BaSb3 in C2/m was studied in r2SCAN+rVV10, where its states at the Fermi level equals 0.12 per eV per atom.
Ag4In4Sr3 in Immm was studied in r2SCAN meta-GGA, where its states at the Fermi level equals 0.42 per eV per atom.
TiZn2Ga in P4/mmm was studied in r2SCAN meta-GGA, where its states at the Fermi level equals 0.34 per eV per atom.
Within r2SCAN meta-GGA, MgSiZn in F-43m is found to have a states at the Fermi level of 0.088 per eV per atom.
CaHf2Pd3 in P4/mmm was studied in r2SCAN meta-GGA, where its states at the Fermi level equals 0.62 per eV per atom.
CCl6Sc4 in Pbam was studied in r2SCAN meta-GGA, where its states at the Fermi level equals 0.36 per eV per atom.
La2IrGa in P21/m was studied in r2SCAN meta-GGA, where its states at the Fermi level equals 0.80 per eV per atom.
Within r2SCAN meta-GGA, Ag5Y3Zn6 in Immm is found to have a states at the Fermi level of 0.45 per eV per atom.
Al3Au4La2Mg in P-4m2 was studied in r2SCAN meta-GGA, where its states at the Fermi level equals 0.65 per eV per atom.
Within r2SCAN meta-GGA, CuGaPd2 in P4/mmm is found to have a states at the Fermi level of 0.18 per eV per atom.
AuIr4Nb5 in P4/mmm was studied in r2SCAN meta-GGA, where its states at the Fermi level equals 0.77 per eV per atom.
Within r2SCAN meta-GGA, Y2Ag4Al3 in Fmmm is found to have a states at the Fermi level of 0.33 per eV per atom.
Hf6MoSb2 in P-62m was studied in r2SCAN meta-GGA, where its states at the Fermi level equals 0.55 per eV per atom.
Within r2SCAN meta-GGA, PrOs2 in Fd-3m is found to have a states at the Fermi level of 1.14 per eV per atom.
KLiIrBr6 in P-31c was studied in r2SCAN+rVV10, where its states at the Fermi level equals 0.37 per eV per atom.
1T''-Te2V was studied in r2SCAN+rVV10, where its states at the Fermi level equals 0.53 per eV per atom.
Within r2SCAN meta-GGA, CdGa2LiPt2 in P-3m1 is found to have a states at the Fermi level of 0.27 per eV per atom.
Within r2SCAN meta-GGA, Rh2SnTa in I4/mmm is found to have a states at the Fermi level of 0.66 per eV per atom.
Within r2SCAN meta-GGA, CrRh6V in P-6m2 is found to have a states at the Fermi level of 0.78 per eV per atom.
OsV7 in I4/mmm was studied in r2SCAN meta-GGA, where its states at the Fermi level equals 1.02 per eV per atom.
Within r2SCAN meta-GGA, AgCuF6Ge in P-31c is found to have a states at the Fermi level of 0.098 per eV per atom.
C3Hf2S3Zr4 in C2/c was studied in r2SCAN meta-GGA, where its states at the Fermi level equals 0.16 per eV per atom.
Within r2SCAN meta-GGA, Ag2La8Mg in C2/m is found to have a states at the Fermi level of 1.04 per eV per atom.
Within r2SCAN meta-GGA, Co4Ge2Sn4Y in I-42m is found to have a states at the Fermi level of 0.41 per eV per atom.